First-principles data

Crystal; Symmetry; System; Theory; Remark; Result; measured
ScZnInC2; P-4m2; -; GGA-PBE; -; "shear modulus (Hill average) 31.28 GPa; Young's modulus (Hill average) 84.25 GPa; elastic constant C11 158.4 GPa; elastic constant C12 81.24 GPa; elastic constant C13 37.60 GPa"; -
Sc2FeBiO6; R3; -; MACE-MPA-0 (machine-learned potential); -; "shear modulus (Hill average) 57.37 GPa; Young's modulus (Hill average) 153.2 GPa; elastic constant C11 254.1 GPa; elastic constant C12 135.3 GPa; elastic constant C13 104.5 GPa; elastic constant C33 210.7 GPa"; -
ordered In0.75Al0.25N; P3m1; -; GGA-PBEsol; -; "shear modulus (Hill average) 61.24 GPa; Young's modulus (Hill average) 161.4 GPa; elastic constant C11 229.3 GPa; elastic constant C12 107.0 GPa; elastic constant C13 95.74 GPa"; -
cubic BAs; -; -; rVV10; -; "shear modulus (Hill average) 123.4 GPa; Young's modulus (Hill average) 279.9 GPa; Poisson's ratio (Hill average) 0.134"; shear modulus 128 GPa (cubic), Young's modulus 388 GPa (cubic, single crystal), Poisson's ratio 0.22 (cubic)
VPt2Si3; Pmc21; -; PET-OMat-S (machine-learned potential); -; "shear modulus (Hill average) 79.45 GPa; Young's modulus (Hill average) 206.0 GPa; Poisson's ratio (Hill average) 0.296; longitudinal speed of sound in a polycrystal 5.240 km/s; transverse speed of sound in a polycrystal 2.819 km/s; elastic Debye temperature 383.9 K"; -
TiGe; F-43m; on the lattice of PbGe; r²SCAN; -; "shear modulus (Hill average) 10.89 GPa; Young's modulus (Hill average) 27.27 GPa; elastic constant C11 29.66 GPa; elastic constant C12 12.68 GPa; elastic constant C44 12.87 GPa"; -
KScHf2O6; Amm2; -; MACE-MPA-0 (machine-learned potential); -; "shear modulus (Hill average) 64.11 GPa; Young's modulus (Hill average) 165.7 GPa; Poisson's ratio (Hill average) 0.293; longitudinal speed of sound in a polycrystal 5.873 km/s; transverse speed of sound in a polycrystal 3.180 km/s; elastic Debye temperature 437.7 K"; -
GeSi5; P3m1; on the lattice of SnSi5; GGA-PBEsol; -; "shear modulus (Hill average) 55.93 GPa; Young's modulus (Hill average) 128.6 GPa; elastic constant C11 142.1 GPa; elastic constant C12 25.10 GPa; elastic constant C13 17.12 GPa"; -
Mg; Fm-3m; -; MEAM (force field); -; "shear modulus (Hill average) 18.29 GPa; Young's modulus (Hill average) 47.06 GPa; energy relative to the R-3m structure 5.48 meV/atom; Poisson's ratio (Hill average) 0.287; longitudinal speed of sound in a polycrystal 5.928 km/s; transverse speed of sound in a polycrystal 3.242 km/s"; "Mg (A3, P63/mmc): Poisson's ratio 0.291 (298 K); Mg (P63/mmc): shear modulus 16.5 GPa (cast), longitudinal speed of sound 5823 m/s (293 K), transverse speed of sound 3050 m/s (298 K, annealed); Mg (hexagonal, P63/mmc): Young's modulus 45 GPa"
ordered Cd0.25Hg0.5Zn0.25Te; Pmm2; -; MACE-MPA-0+D3(BJ) (machine-learned potential); -; "shear modulus (Hill average) 13.69 GPa; Young's modulus (Hill average) 37.08 GPa; Poisson's ratio (Hill average) 0.354; longitudinal speed of sound in a polycrystal 2.994 km/s; transverse speed of sound in a polycrystal 1.423 km/s; elastic Debye temperature 147.9 K"; -
TiCo4Al; F-43m; -; MACE-MPA-0 (machine-learned potential); -; "shear modulus (Hill average) 71.97 GPa; Young's modulus (Hill average) 192.1 GPa; elastic constant C11 268.8 GPa; elastic constant C12 155.6 GPa; elastic constant C44 84.51 GPa; Poisson's ratio (Hill average) 0.334"; -
ordered Sn0.2Si0.3Ge0.5; R3m; -; PET-OMat-S (machine-learned potential); -; "shear modulus (Hill average) 36.85 GPa; Young's modulus (Hill average) 91.15 GPa; elastic constant C11 110.0 GPa; elastic constant C12 30.89 GPa; elastic constant C13 28.78 GPa; elastic constant C33 123.1 GPa"; -
ordered AlP0.5As0.5; R3m; -; SevenNet-0+D3(BJ) (machine-learned potential); -; "shear modulus (Hill average) 32.55 GPa; Young's modulus (Hill average) 86.85 GPa; elastic constant C11 134.6 GPa; elastic constant C12 64.07 GPa; elastic constant C13 59.12 GPa; elastic constant C33 152.5 GPa"; -
In3PAs2; Imm2; -; GGA-PBE; doubtful; "shear modulus (Hill average) 26.45 GPa; Young's modulus (Hill average) 67.83 GPa; Poisson's ratio (Hill average) 0.282; Vickers hardness (empirical estimate) 3.995 GPa; longitudinal speed of sound in a polycrystal 4.136 km/s; transverse speed of sound in a polycrystal 2.279 km/s"; -
Ru2AlO4; Fd-3m; -; PET-OMat-S (machine-learned potential); -; "shear modulus (Hill average) 31.02 GPa; Young's modulus (Hill average) 88.66 GPa; elastic constant C11 333.9 GPa; elastic constant C12 145.8 GPa; elastic constant C44 11.40 GPa; Poisson's ratio (Hill average) 0.429"; -
ScSbSe2Te; R3m; -; PBE+D3(BJ); -; "shear modulus (Hill average) 26.47 GPa; Young's modulus (Hill average) 65.30 GPa; elastic constant C11 85.80 GPa; elastic constant C12 24.16 GPa; elastic constant C13 22.93 GPa"; -